First-principles data

amorphous HfO₂ surface with an OH density of 6.7 nm⁻², reaction [C3H4F3S]* + Hf(NMe2)4 → NMe2* + [C3H4F3S]Hf(NMe2)3 (Hf(NMe2)4 = tetrakis(dimethylamido)hafnium) at a full inhibitor layer of CF3C2H4SH (bound by CF3C2H4SH + OH* → C3H4SF3* + H2O; 3.3 per nm²), cell footprint 1.19 nm², gas pressure set to 10 Pa by transition-state theory on rev-vdW-DF2//r2SCAN+rVV10 (remark: not checked against measurements; from a constrained structure, not a true saddle; one patch of a glass that a learned potential made; with estimated vibrations) → log10 of the rate constant of the reaction from the adsorbed state in s⁻¹ (250 °C) -11.3
bare TiN(100), reaction Ru(EtCp)(NC4H4) → C11H12NRu* + H* (by C-H scission, on the surface's metal atoms; Ru(EtCp)(NC4H4) = (ethylcyclopentadienyl)(pyrrolyl)ruthenium) at a full inhibitor layer of acetic acid (bound by AcOH → C2H3O2* + ½ H2; 5.6 per nm²), less one molecule per cell,, 1.78 nm² cell by r2SCAN+rVV10 (remark: not checked against measurements; other bonds change too) → reaction energy (from the separated reactants to the adsorbed products) 0.28 eV